First-principles data

Cs<sub>3</sub>Th<sub>2</sub>Cl<sub>9</sub> in P6<sub>3</sub>/mmc by r²SCAN+rVV10 → enthalpy of formation -2.35 eV atom⁻¹